We ran PBEsol on perovskite SrTiO3:Zn,Ta (1 Zn_Ti + 2 Ta_Ti per 4 f.u.) (zero-stress geometry in P1, lowest-energy atomic arrangement found, axes chosen so that a_pc ≤ b_pc ≤ c_pc) (remark: not checked against measurements; functionals disagree on whether it's polar; omits the quantum motion that keeps real SrTiO3 non-polar; includes local shifts around the defects) and found that its avg. Ti polar shift ∥ a is 0.010 Å, its average polar displacement of Ti along b is 0.047 Å and its mean polar displacement Δ_Ti along c is 0.023 Å.
We ran LDA on a (110)-stacked superlattice of perovskite-structured SrTiO3 and BaTiO3 (2 and 2 cation planes in turn, stress-free, space group Pc, pseudocubic axes a ≤ b) (remark: not checked against measurements; omits the quantum motion that keeps real SrTiO3 non-polar) and found that its avg. Ti polar shift ∥ a is 0.058 Å, its average polar displacement of Ti along b is 0.058 Å and its mean polar displacement Δ_Ti along c is 0.036 Å.
We ran r2SCAN+rVV10 on perovskite SrTiO3 with 1 Sr replaced by Ba in a supercell of 4 formula units ((111) film clamped to the lattice of SrRuO3, space group Pm, pseudocubic axes a ≤ b ≤ c) (remark: not checked against measurements; functionals disagree on how polar it is; for one orientation of the dopants; omits the quantum motion that keeps real SrTiO3 non-polar; includes local shifts around the defects) and found that its avg. Ti polar shift ∥ a is 0.045 Å, its average polar displacement of Ti along b is 0.056 Å and its mean polar displacement Δ_Ti along c is 0.056 Å.
When the 8-formula-unit anatase TiO2 supercell with 1 Si substituted for Ti ((101) film at +2% biaxial strain, space group Cm, the ideal anatase cell's axes) is calculated with LDA (remark: not checked against measurements; includes local shifts around the defects), the avg. Ti polar shift ∥ a is 0.004 Å, the average polar displacement of Ti along b is 0.000 Å, the mean polar displacement Δ_Ti along c is 0.009 Å and the point-charge polarization with formal ionic charges is 1.5 μC/cm2.
When rutile TiO2 with 2 Ga for Ti and 1 O vacancy in 12 formula units (lowest arrangement found, stress-free, space group Pmm2, the ideal rutile cell's axes a ≤ b) is calculated with r2SCAN+rVV10 (remark: not checked against measurements; undoped rutile TiO2 comes out much too soft; includes local shifts around the defects), the avg. Ti polar shift ∥ a is 0.005 Å, the average polar displacement of Ti along b is 0.005 Å and the mean polar displacement Δ_Ti along c is 0.000 Å.
We ran PBEsol on rutile TiO2 with 1 Al for Ti and 1 Ta for Ti in 8 formula units (lowest arrangement found, (101) film clamped to the lattice of SnO2, space group P1, the ideal rutile cell's axes) (remark: not checked against measurements; for one orientation of the dopants; undoped rutile TiO2 comes out much too soft; includes local shifts around the defects) and found that its avg. Ti polar shift ∥ a is 0.063 Å, its average polar displacement of Ti along b is 0.004 Å and its mean polar displacement Δ_Ti along c is 0.010 Å.
When TiO2 in the rutile structure with Sc on 2 of the Ti sites and 1 O site left vacant in 12 formula units (most stable configuration found, fully relaxed, Pm symmetry, ideal rutile axes, a ≤ b) is calculated with r2SCAN+rVV10 (remark: not checked against measurements; the rutile cell can't hold a distortion that may lower it; undoped rutile TiO2 comes out much too soft; includes local shifts around the defects), the avg. Ti polar shift ∥ a is 0.034 Å, the average polar displacement of Ti along b is 0.034 Å and the mean polar displacement Δ_Ti along c is 0.012 Å.
We ran PBEsol on perovskite SrTiO3 ((001) film clamped to the lattice of SrMoO3, space group Ima2, pseudocubic axes a ≤ b) (remark: not checked against measurements; omits the quantum motion that keeps real SrTiO3 non-polar) and found that its avg. Ti polar shift ∥ a is 0.107 Å, its average polar displacement of Ti along b is 0.107 Å and its mean polar displacement Δ_Ti along c is 0.000 Å.